Computed values

HSE06 gives a molybdenum-for-niobium substitution (MoNb) (site 1 of 5) in monoclinic TiNb10 (C2/m, #12) (1 of 30 replaced) (remark: doubtful: it includes the strain energy of another functional's geometry) a substitutional energy of -0.3 eV.

HSE06 gives Hf substituting for Sn in ilmenite CdSnO3 (R-3) (1 in 8) a substitutional energy of -5.5 eV.

r²SCAN+rVV10 gives a sodium-for-lithium substitution (NaLi) (site 1 of 2) in monoclinic Li2ZnSnSe4 (Pc, #7) (1 of 8 replaced) (remark: doubtful: it includes the strain energy of another functional's geometry) a substitutional energy of 0.4 eV.

r²SCAN predicts that a silver-for-gold substitution (AgAu) (14-fold site) in tetragonal Ca3ScAu4 (P4/mmm, #123) (1 of 16 replaced) has a substitutional energy of 1.1 eV.

PBEsol gives a cobalt-for-nickel substitution (CoNi) in tetragonal FeNiAu2 (P4mm, #99) (1 of 8 replaced) a substitutional energy of 0.1 eV.

HSE06+D3(BJ) predicts that a tellurium-for-sulfur substitution (TeS) (site 2 of 2) in rhombohedral TaS2 (R-3m, #166) (1 of 16 replaced) has a substitutional energy of 1.5 eV.

SOGGA gives a potassium-for-sodium substitution (KNa) in orthorhombic Na2AgP (Cmcm, #63) (1 of 16 replaced) (remark: doubtful: it includes the strain energy of another functional's geometry) a substitutional energy of 0.2 eV.

PBEsol predicts that a rhodium-for-cobalt substitution (RhCo) (site 1 of 3) in orthorhombic Co5Ni3 (Cmmm, #65) (1 of 20 replaced) has a substitutional energy of 0.2 eV.

r²SCAN+D3(BJ)-ATM predicts that a fluorine-for-oxygen substitution (F_{O}) (site 3 of 6) in triclinic ZnIn2VO6 (P1, #1) (1 of 18 replaced) (remark: doubtful: it includes the strain energy of another functional's geometry) has a substitutional energy of -0.7 eV.

BEEF-vdW predicts that a lead-for-antimony substitution (PbSb) in hexagonal Zr5RuSb3 (P63/mcm, #193) (1 of 12 replaced) (remark: doubtful: it includes the strain energy of another functional's geometry) has a substitutional energy of 0.8 eV.

r²SCAN+D3(BJ) predicts that I substituting for Se in Be3ZnSe4 (P-43m) (1 in 32) (remark: doubtful) has a substitutional energy of 3.0 eV.

PBEsol+D3 predicts that an antimony-for-zinc substitution (SbZn) (site 4 of 4) in monoclinic HgZn2Te3 (Pm, #6) (1 of 8 replaced) (remark: doubtful: it includes the strain energy of another functional's geometry) has a substitutional energy of 2.2 eV.

HSE06 predicts that an aluminum-for-zinc substitution (AlZn) (site 1 of 3) in monoclinic ordered Mg0.25Zn0.75S (Cm, #8) (1 of 12 replaced) (remark: doubtful: it includes the strain energy of another functional's geometry) has a substitutional energy of 1.5 eV.

r²SCAN+D3(BJ)-ATM predicts that a tin-for-niobium substitution (SnNb) in monoclinic BiNbO4 (C2/c, #15) (1 of 4 replaced) has a substitutional energy of 5.8 eV.

r²SCAN predicts that a strontium-for-potassium substitution (SrK) in monoclinic Rb4K2Fe2O5 (Cm, #8) (1 of 4 replaced) (remark: doubtful: it includes the strain energy of another functional's geometry) has a substitutional energy of -0.2 eV.

PET-MAD-S 1.6 (machine-learned potential) predicts that an antimony-for-sulfur substitution (SbS) (site 2 of 3) in trigonal ordered CdS0.5Te0.5 (P3m1, #156) (1 of 9 replaced) has a substitutional energy of 1.8 eV.